Simulation summary

According to hybrid DFT (HSE06), lanthanum replacing hafnium adjacent to yttrium replacing hafnium (La_Hf–Y_Hf) in o-hafnia (#29) (charge -1, spin 1/2, about C1 symmetry, nucleus: Hf with 7 O at 2.04 to 2.23 Å, 3.02 Å from the atom with the most spin) (remark: this charge is never the stable one; the electron may be partly the host's own; the isotropic part lacks core polarization) has a principal component of A(¹⁷⁷Hf) with the smallest absolute value of -6.11 MHz, a ¹⁷⁷Hf A-tensor eigenvalue of intermediate magnitude of -6.37 MHz and a ¹⁷⁷Hf HFC principal value A_ii (greatest in magnitude) of -7.06 MHz.